Computed values

interface between Zr3In and AlAs(001) by r2SCAN with HSE06 band edges (remark: this method failed its lab check) -> n-SBH 0.64 eV, p-SBH 1.36 eV
interfacial selenium impurity on silicon lattice sites, TiSi(001) on Si(111), 1.95 x 10^14 cm^-2 by HSE06 (remark: a lone dopant may differ; an idealized interface; the same calculation in r2SCAN failed its lab check) -> Φ_Bn 0.19 eV, hole Schottky barrier height 0.96 eV
Se in place of Si at the interface of NiSi2(110) on Si(110), 1.59×10¹⁴ per cm² by HSE06 (remark: an idealized interface; the same calculation in r2SCAN failed its lab check) -> Φ_Bn 0.33 eV, hole Schottky barrier height 0.82 eV
interface between ZrSi2 and Si(001), with Au segregation by r2SCAN with HSE06 band edges (remark: this method failed its lab check) -> n-SBH 0.36 eV, p-SBH 0.75 eV
MgAu(110)/Y2GeO5(20-1) contact by r2SCAN+rVV10 with HSE06 band edges (remark: this method failed a lab check: a barrier's change between two metals on one substrate) -> n-SBH 1.40 eV, p-SBH 4.46 eV
monoclinic MoO2(10-1)/Te(10-10) contact by r2SCAN+rVV10 with HSE06 band edges (remark: this method failed a lab check: a barrier's change between two metals on one substrate) -> n-SBH 0.61 eV, p-SBH -0.20 eV
interface between PdCoO2 and Ge(110) by r2SCAN with HSE06 band edges (remark: this method failed its lab check) -> n-SBH 0.25 eV, p-SBH 0.40 eV
interface between YPt2 and ZnO(10-10) by r2SCAN with HSE06 band edges (remark: this method failed its lab check) -> n-SBH -0.19 eV, p-SBH 2.69 eV
interface between Ni2Si and Si(001), with Be segregation by r2SCAN with HSE06 band edges (remark: this method failed its lab check) -> n-SBH 0.58 eV, p-SBH 0.54 eV
interface between ZrSi2 and Ge(111) by r2SCAN with HSE06 band edges -> n-SBH 0.35 eV, p-SBH 0.30 eV
Pm-3m ScRh3(110) on P42/mnm SnO2(110) by r2SCAN+rVV10 with HSE06 band edges (remark: this method failed a lab check: a barrier's change between two metals on one substrate) -> n-SBH -0.32 eV, p-SBH 3.17 eV
V6Si5(010)/Na2HgO2(001) contact by r2SCAN+rVV10 with HSE06 band edges (remark: this method failed a lab check: a barrier's change between two metals on one substrate) -> n-SBH 1.83 eV, p-SBH 0.96 eV
I41md NbAs(001) on Pnnm RuSb2(101) by r2SCAN+rVV10 with HSE06 band edges (remark: this method failed a lab check: a barrier's change between two metals on one substrate) -> n-SBH 0.14 eV, p-SBH 0.38 eV
interface between ScNi2Ga and c-BN(110) by r2SCAN with HSE06 band edges (remark: this method failed its lab check) -> n-SBH 2.61 eV, p-SBH 3.17 eV
Ag(111)/Se(10-10) contact by r2SCAN+rVV10 with HSE06 band edges (remark: this method failed a lab check: a barrier's change between two metals on one substrate) -> n-SBH 0.55 eV, p-SBH 1.03 eV
4H-SiC covered by amorphous Y0.9Al0.1O1.29N0.14 by r2SCAN with hybrid band edges (remark: a learned potential made the glass; this method failed a lab check: barrier for electrons) -> ΔE_c (Y0.9Al0.1O1.29N0.14 relative to 4H-SiC) -0.128 eV
Nb on InAlP2(001) by r2SCAN with HSE06 band edges (remark: this method failed a lab check: a barrier's change between two contacts on one III–V crystal; this method failed a lab check: a barrier's change between two nitrides or other such compounds on Si or Ge) -> n-SBH 1.13 eV, p-SBH 1.11 eV
Mg-for-Ga substitution at the TiN(111)/GaN(10-10) interface, 3.03 x 10^14 cm^-2 by r2SCAN (remark: a lone dopant may differ; an idealized interface; this method failed its lab check on Si and Ge) -> Φ_Bn 1.50 eV, hole Schottky barrier height 0.85 eV
Ru(0001)/OsSi(110) contact by r2SCAN+rVV10 with HSE06 band edges (remark: this method failed a lab check: a barrier's change between two metals on one substrate) -> n-SBH 0.73 eV, p-SBH 0.06 eV
Ti3Ga on InP(110) by r2SCAN with HSE06 band edges (remark: this method failed its lab check) -> n-SBH 0.33 eV, p-SBH 1.01 eV
interface between VB2 and Si(111) by r2SCAN with HSE06 band edges (remark: this method failed its lab check) -> n-SBH 0.76 eV, p-SBH 0.36 eV
TaPd2 on Ge(110) by r2SCAN with HSE06 band edges (remark: this method failed its lab check) -> n-SBH 0.60 eV, p-SBH 0.05 eV
interface between WSi2 and Si(001), with Er segregation by r2SCAN with HSE06 band edges (remark: this method failed its lab check; 4f levels left out) -> n-SBH 0.32 eV, p-SBH 0.80 eV
NdCd(110)/Sr2PdO3(001) contact by r2SCAN+rVV10 with HSE06 band edges (remark: this method failed a lab check: a barrier's change between two metals on one substrate; 4f levels left out) -> n-SBH 0.39 eV, p-SBH 1.64 eV